Computed values

## BaFe(SO4)2 (P-1)
r2SCAN+U results
C45: 0.0 GPa
C46: 3.2 GPa
C56: -4.5 GPa